Calculated properties

## tBuNH2 adsorbed on bare α-Al2O3(0001), coverage 0.73 × 10¹⁴ cm⁻², molecular state
r²SCAN+rVV10 results
adsorbate net charge from Bader analysis: 0.03 e
adsorption-induced vacuum level shift: -0.79 eV

## the second transition state in the aqueous cleavage of the Si-C bond of SiF3-CH3 (a cluster model of a low-k organosilicate) by F⁻, 4 further explicit waters, etchant at 1 mol/L, associative path; at this point: Si-O forms
ωB97M-V/SMD//B3LYP-D4 results
WBI(Si–C_leaving): 0.76
IAO partial charge of the central Si: 1.93 e
intrinsic atomic orbital (IAO) charge of the departing carbon: -0.94 e
Wiberg bond index of the forming Si–O bond: 0.11

## Al3YN4 [Cm, #8], Mo_Al center, chemically ordered alloy, 2a site, 4 N neighbors, mean bond length 1.95 Å
G0W0 from r²SCAN + r²SCAN relaxation energies results
remark: less sure for a partly filled d or f shell; an unsure finite-size correction; the host's gap may be too narrow; not converged with the cell's size; not checked against measurements
(3+/2+) charge transition level above the VBM: 1.30 eV

## NiSi(010) (clean surface, Pnma indexing, b = shortest axis), surface Ni atom (bonded to 4 Si, and to F of the adsorbate; 0.1 Å above the adsorbate-free surface's top heavy atom) beside intact adsorbed MoF6, coverage 0.89 × 10¹⁴ cm⁻²
r²SCAN ΔSCF on r²SCAN+rVV10 geometries results
remark: its lab check passed, but had no case like this; the thin slab distorts; the surface is metastable, as it has a lower form; partly dissociated, with a bond stretched by over 18%; its calibration, in a metal, may not carry over; at best metastable, as a reacted form is lower
Ni 2p3/2 binding energy (referenced to the Fermi level, calibrated to one measured line): 852.76 eV

## SiGe (F-43m) with Tl on 1.56% of the Ge sites (3.7×10²⁰ cm⁻³), ordered alloy, periodic array of neutral dopants, at the undoped r2SCAN lattice, no spin-orbit coupling
TASK on r²SCAN geometries results
remark: not checked against measurements
theoretical band gap of the pristine host: 1.105 eV

## amorphous SiO2 with 4.1 OH/nm², reaction Ru(acac)2(CO)2 → Ru(acac)2(CO)* + CO (Ru(acac)2(CO)2 = bis(acetylacetonato)dicarbonylruthenium) at a full inhibitor layer of bis(dimethylamino)dimethylsilane (bound by SiMe2(NMe2)2 + H* → SiC4H12N* + C2H7N; 2.1 per nm²), slab cell with a surface area of 1.45 nm²
rev-vdW-DF2//r²SCAN+rVV10 results
remark: not checked against measurements; one patch of a glass that a learned potential made; the slab has a lower form
transition-state energy relative to the separated reactants: 1.76 eV
transition-state energy relative to the adsorbed state: 2.50 eV
inhibitor-induced shift in transition-state energy (inhibited minus uninhibited surface, each at its best site): 0.85 eV
final-state energy with products adsorbed, relative to reactants at infinite separation: 1.65 eV
energy of the separated products relative to the separated reactants: 1.57 eV

## Kr + Te system (two neutral atoms in free space), lowest potential curve found, separated-atom asymptote set to zero
scalar-relativistic r²SCAN results
remark: not checked against measurements
V(r = 2.2 Å): 2.738 eV
V(r = 2.4 Å): 1.603 eV
V(r = 2.6 Å): 1.208 eV
V(r = 2.8 Å): 0.630 eV
V(r = 3 Å): 0.306 eV
V(r = 3.25 Å): 0.110 eV

## aqueous oxidation of the Si-H bond of Si(OSiH3)3-H (a cluster model of silicon's native oxide) by ClO⁻, 3 additional explicit water molecules, 1 M etchant, stepwise oxidation
ωB97M-V/SMD//B3LYP-D4 results
remark: this method missed its lab check
relative Gibbs energy of the pre-reactive complex (25 °C, separated reactants as zero): 39.8 kJ/mol
free energy of the Si–O bond-forming transition state TS1 relative to the isolated reactants at 25 °C: 42.0 kJ/mol
Gibbs free energy change for forming the intermediate adduct from the separated reactants at 25 °C: 30.4 kJ/mol
Gibbs energy of the second transition state relative to the separated reactants (H-O forms, Si-H breaks and O-Cl breaks, 25 °C): 70.8 kJ/mol
Gibbs energy ΔG of the post-reactive complex relative to the reactants at infinite separation (25 °C): -403.8 kJ/mol

## bare ruthenium(0001), reaction Ru(EtCp)(NC4H4) → Ru(EtCp)* + NC4H4* (Ru(EtCp)(NC4H4) = (ethylcyclopentadienyl)(pyrrolyl)ruthenium) at a full inhibitor layer of butanethiol (bound by BuSH → C4H9S* + ½ H2; 5.7 per nm²), slab cell with a surface area of 1.57 nm²
optB88-vdW//r²SCAN+rVV10 results
remark: not checked against measurements; from a constrained structure, not a true saddle; the inhibitors move aside, over an unknown barrier
transition-state energy relative to the separated reactants: 5.49 eV
transition-state energy relative to the adsorbed state: 6.17 eV
inhibitor-induced shift in transition-state energy (inhibited minus uninhibited surface, each at its best site): 8.63 eV

## Al/Rh-terminated RhAl(110) with adsorbed RhH(PF3)4
rev-vdW-DF2 results
change in zero-point energy upon adsorption: 0 eV
q_ads (Bader): -0.17 e
adsorption-induced work function shift Δφ for a surface area of 1.77 nm² per adsorbate: -0.13 eV
top harmonic vibrational frequency of the adsorbed species: 1744 cm^-1

## β-Si3N4(0001) with 6.0 NH2 and 6.0 NH per nm², Ru atom (in C8H10O2Ru; bonded to 6 C, and to N of the surface) of the adsorbed product of the step Ru(dmbd)(CO)3 → Ru(dmbd)(CO)2* + CO (dmbd = 2,3-dimethylbutadiene), coverage 0.67 per nm²
PBEsol ΔSCF on r²SCAN+rVV10 geometries results
remark: not checked against measurements; the product may have lower forms; less sure for a transition metal in a compound
core-level Ru 3d5/2 binding-energy shift (relative to Ru bonded to 7 C in gaseous Ru(dmbd)(CO)3): -2.41 eV

## ZnInGaO4 [R3m], K on Zn's site, with the pure elements as reservoirs
r²SCAN with HSE06 band edges results
remark: not checked against measurements
formation energy (EF = Eg/2): 3.00 eV
energetically most favorable charge state, Fermi level halfway between VBM and CBM: -1 e

## bixbyite In2O3 [Ia-3, #206], Ga_In center, In position of site symmetry S6, defect charge +2, electron-phonon scattering not included
HSE06 (partly with r²SCAN force constants) + T-matrix and Boltzmann transport results
remark: the same calculation in r2SCAN missed its lab check on dopants that give free carriers; the defect's scattering is probably a little low; rough, as it's largely extrapolated to long waves; rough, as an atom is too loosely held to be harmonic
κL at room temperature with 1 × 10²¹ defects/cm³: 4.76 W m-1 K-1

## gaseous HfF2Cl⁻, singlet, anion of: chlorodifluorohafnium
ωB97X-D3(BJ) results
net Hirshfeld charge on the Hf atom: 0.03 e
Hirshfeld partial charge on each fluorine atom: -0.33 e
net Hirshfeld charge on the Cl atom: -0.36 e

## gas-phase reaction MoO2Br2 + SiF(OH)(OSiH3)2 → MoO2(OSiF(OSiH3)2)Br + HBr, second reactant: a molecular model of a silanol beside a fluoride; surface modeled: silica
PW6B95-D3(BJ)//ωB97X-D3(BJ) results
remark: not checked against measurements
singlet TS enthalpy relative to isolated reactants (T = 298 K): 31.3 kJ/mol

## AlRu [Pm-3m, #221], [011]-oriented step edge on the aluminum-terminated (100) face, vicinal (2 -1 1), 4.2 Å terraces, step height one layer, no reconstruction, stoichiometric, lowest-energy PBEsol edge termination at mid-range μ, minimum edge CN = 6 on Al
LDA on rescaled PBEsol geometries results
remark: such dipoles came out smaller than the few measured ones
step dipole moment per repeat unit (positive when it reduces the work function): -0.615 D

## elementary step CH3C(O)NC* + O* → CH2C(O)NC* + OH* on Ni(111)
optB88-vdW//rev-vdW-DF2 results
remark: not checked against measurements
reaction energy at infinite separation of the adsorbed species: 1.00 eV

## amorphous In-Zn mixed oxide with a molar In-to-Zn ratio of 2:1, Zn atom (bonded to 4 O; 3.98 Å from the defect) at an O vacancy holding one H (charge +1; as H on metal; the missing O was bonded to 3 In; nearest metals In at 2.0 Å, In at 2.1 Å, In at 2.8 Å, In at 3.3 Å and In at 3.7 Å)
LAK on r²SCAN geometries results
remark: such values missed their lab check; a learned potential made the glass
⁶⁷Zn quadrupolar coupling constant C_Q: -24.7 MHz

## amorphous Ga-Zn mixed oxide with a molar Ga-to-Zn ratio of 1:2, O atom (neighbours Ga at 1.85 Å (which has 3 O), Ga at 1.92 Å (4 O), Ga at 1.94 Å (4 O); 2.56 Å from the defect) at an O vacancy (charge +1; the missing O was bonded to 1 Ga and 2 Zn; nearest metals Zn at 1.6 Å, Ga at 1.8 Å, Zn at 2.4 Å, Ga at 3.2 Å and Zn at 3.4 Å)
DFT-r2SCAN results
remark: not checked against measurements; a learned potential made the glass; this form is never the stable one in HSE06
¹⁷O isotropic hfcc: -48.6 MHz
principal ¹⁷O hyperfine coupling constant of smallest magnitude: -37.8 MHz
oxygen-17 principal hyperfine parameter A of intermediate magnitude: -38.1 MHz
¹⁷O hyperfine tensor eigenvalue of greatest magnitude: -70.0 MHz

## reaction SiH2N(C(CH3)(NCH3))(CH3)* → SiHN(C(CH3)(NCH3))(CH3)* + H* on Sc/Si-terminated ScSi(010) (axes c < a < b)
rev-vdW-DF2 results
remark: not checked against measurements; the program warned about an electronic state
reaction energy at infinite separation of the adsorbed species: -0.26 eV

## Ga + Pd system (two neutral atoms in free space), lowest electronic state identified
scalar-relativistic r²SCAN results
highest occupied molecular orbital (HOMO) energy at r = 1.3 Å: -3.84 eV
highest occupied molecular orbital (HOMO) energy at r = 1.4 Å: -3.91 eV
highest occupied molecular orbital (HOMO) energy at r = 1.5 Å: -3.99 eV
highest occupied molecular orbital (HOMO) energy at r = 1.6 Å: -4.06 eV
highest occupied molecular orbital (HOMO) energy at r = 1.8 Å: -4.15 eV
highest occupied molecular orbital (HOMO) energy at r = 2 Å: -4.22 eV

## otherwise H-covered Ge(001)-2×1, strained by −1.5% in its plane, reaction Cl* + H* → HCl(g) (recombinative desorption; both atoms leave one Ge atom) with both atoms from the first of two neighbouring top atoms that aren't dimerised (GeH-Cl and GeH-H), 2.48 nm² cell
transition-state theory on ωB97M-V//r²SCAN+rVV10 with a CCSD(T) cluster correction results
remark: r2SCAN+rVV10 missed its lab check on barriers
log₁₀ of the first-order rate constant for barrier crossing at 300 °C, in s⁻¹: -4.6
log₁₀ of the first-order rate constant for barrier crossing at 400 °C, in s⁻¹: -1.8
log₁₀ of the first-order rate constant for barrier crossing at 500 °C, in s⁻¹: 0.2

## bare anatase TiO2(101), ordered monolayer of the amine C4H11N (R-NH2 → RNH2*, R = butyl), 5.17 molecules per nm², 2 per cell
rev-vdW-DF2 results
remark: this kind of calculation missed its lab check; such changes were mostly too negative
change in work function after coating, taken as the vacuum-level step with band bending neglected: -2.91 eV

## Ba3Hg10In [Immm], r2SCAN structure, axes a < b < c
r²SCAN + spin-orbit coupling + Boltzmann transport with a constant relaxation time results
remark: the same calculation in r2SCAN missed its lab check on Hall coefficients for a constant mean free path; a component's sign depends on the scattering that is assumed
ordinary low-field Hall coefficient RH for B ∥ a at 295 K (negative for electrons): 0.052 ×10⁻¹⁰ m³/C
weak-field ordinary Hall coefficient at 295 K with the magnetic field along the b axis: 2.93 ×10⁻¹⁰ m³/C
low-field ordinary Hall coefficient RH at 295 K for B ∥ c: -6.04 ×10⁻¹⁰ m³/C
direction-averaged ordinary low-field Hall coefficient RH at 295 K (negative for electrons): -1.02 ×10⁻¹⁰ m³/C